HISS+SOC predicts that Nb2GaSn3 (#43) (lattice parameters set to Nb2Sn3Pb values) has a N(E) within ~0.4 eV of E_F of 0.362 states/eV per atom.

r2SCAN+SOC predicts that Hf3NbO8 (#65) has a N(E) within ~0.4 eV of E_F of 0.410 states/eV per atom.

GGA-PBEsol gives ScBi3Ru2O9 (#12) (at a pressure of 5 GPa) a N(E) within ~0.4 eV of E_F of 0.457 states/eV per atom, a near-E_F spin polarization of -24.79 % and a maximum local spin moment of 0.556 Bohr magnetons.

LDA predicts that V2O5 (#139) (lattice parameters set to Nb2O5 values) has a N(E) within ~0.4 eV of E_F of 0.309 states/eV per atom and a maximum local spin moment of 0.502 Bohr magnetons.

r²SCAN predicts that Ti4CoCu8Al3 (P4/mmm) (at 16 GPa) has a N(E) within ~0.4 eV of E_F of 0.528 states/eV per atom, a near-E_F spin polarization of 1.90 % and a maximum local spin moment of 1.685 Bohr magnetons.

mBEEF gives InNi4 (#71) (without spin polarization) a N(E) within ~0.4 eV of E_F of 1.357 states/eV per atom.

GGA-PBEsol gives Cu3SbS4 (Amm2) (Imm2 order) (remark: doubtful: a label or description may not fit the structure that was computed) a N(E) within ~0.4 eV of E_F of 0.503 states/eV per atom and a configurational energy (P-43m ordering taken as zero) of 38.46 meV/atom.

r²SCAN gives CrGa (#221) (uniaxial strain ε = -1.6% along [111]) a N(E) within ~0.4 eV of E_F of 0.362 states/eV per atom, a maximum local spin moment of 3.639 Bohr magnetons, an E_strain of 2.481 meV/atom and a uniaxial stress σ (positive in tension) of -3.452 GPa.

GGA-PBEsol predicts that SrCo2Al9 (#191) has a N(E) within ~0.4 eV of E_F of 0.206 states/eV per atom.

r²SCAN predicts that Y2Zn17 (#166) ((0001) in-plane biaxial strain of -1.2%) has a N(E) within ~0.4 eV of E_F of 0.220 states/eV per atom, an E_strain of 3.406 meV/atom and a mean biaxial stress (tension positive) of -2.696 GPa.

OFR2 predicts that ZrB12 (Fm-3m) (+2.4% biaxial strain in the (111) plane, other dimensions held) has a N(E) within ~0.4 eV of E_F of 0.106 states/eV per atom, an E_strain of 16.35 meV/atom and a mean biaxial stress (tension positive) of 13.66 GPa.

rSCAN gives FeAg2Cu3Sn6 (#156) a N(E) within ~0.4 eV of E_F of 0.422 states/eV per atom, a near-E_F spin polarization of -17.12 % and a maximum local spin moment of 2.541 Bohr magnetons.